{"formula": "C2/m Nb2Se(001) on Pm-3m FeNi3(100)", "xc": "r2SCAN+rVV10", "work of separation [J/m2]": 2.33, "shortest interatomic distance across the interface [Å]": 2.40, "ΔΦ (Nb2Se relative to FeNi3) [eV]": -1.13}
{"formula": "largely disordered BeHf/amorphous ZrO2 interface, with 4.5 interfacial O atoms per nm²", "xc": "r2SCAN meta-GGA", "remark": "a learned potential made the glass", "work function of the separated electrode [eV]": 3.689}
{"formula": "Zn-doped Rh at 450 K", "xc": "r2SCAN meta-GGA", "GB segregation free energy [eV]": -0.208, "segregation energy at the most favorable site [eV]": -0.320, "change in crystal volume due to one solute atom [Å3]": -0.241}
{"formula": "PbWO4(101)/Sn(100) interface", "xc": "r2SCAN+rVV10", "interfacial distance [Å]": 2.57}
{"formula": "P4_2/mnm GeO2(101) on a Pbam Ca2SnO4(111) substrate", "xc": "r2SCAN+rVV10 with HSE06 band edges", "valence band step from Ca2SnO4 to GeO2 [eV]": -0.15, "conduction band step from Ca2SnO4 to GeO2 [eV]": -0.87}
{"formula": "P63/mmc YCuO2(10-10) on I4/mmm Bi2O2Se(101)", "xc": "r2SCAN+rVV10 with HSE06 band edges", "valence band step from Bi2O2Se to YCuO2 [eV]": -0.56}
{"formula": "Sc5Si3 contact to Si(001), with Ag segregated at the interface", "xc": "r2SCAN with HSE06 band edges", "remark": "this method failed its lab check", "barrier height ΦBn [eV]": 0.21, "barrier height ΦBp [eV]": 0.91}
{"formula": "Pnnm NiSb2(101) on P4/mmm TaRu(101)", "xc": "r2SCAN+rVV10", "work of separation [J/m2]": 2.77, "shortest interatomic distance across the interface [Å]": 2.57, "ΔΦ (NiSb2 relative to TaRu) [eV]": -0.01}
{"formula": "Mo on F-terminated diamond(001)", "xc": "r2SCAN with HSE06 band edges", "remark": "this method failed its lab check", "barrier height ΦBn [eV]": 0.65, "barrier height ΦBp [eV]": 4.65}
{"formula": "R3m MoS2(0001) covered by Fm-3m Co(111)", "xc": "r2SCAN+rVV10", "shortest interatomic distance across the interface [Å]": 2.17, "interface dipole [eV]": 0.38}
{"formula": "Zr3Mg/amorphous ZrO2 interface", "xc": "r2SCAN meta-GGA", "remark": "a learned potential made the glass", "work function of the separated electrode [eV]": 3.503, "rigid work of separation [J/m2]": 3.021}
{"formula": "I-4 Zr3Te(110) on P-3m1 MgO2H2(0001)", "xc": "r2SCAN+rVV10 with HSE06 band edges", "remark": "this method failed a lab check: a barrier's change between two metals on one substrate", "barrier height ΦBn [eV]": 1.97, "barrier height ΦBp [eV]": 4.57}